Computed values

Q: What does r2SCAN ΔSCF on r2SCAN+rVV10 geometries give for a surface Ga atom (bonded to H and 3 N; 0.1 Å below the adsorbate-free surface's top heavy atom) beside reacted B2H6 (rearranged) on bare GaN (10-10) substrate (adsorbed at an areal density of 1.01/nm²) (remark: its lab check passed, but had no case like this; other products may be lower)?
A: The Ga 2p3/2 binding energy shift relative to the substrate peak is 0.91 eV, the initial-state term of ΔEB(Ga 2p3/2) relative to the substrate line is 0.78 eV and the relaxation contribution to the Ga 2p3/2 chemical shift with respect to the substrate peak is 0.13 eV.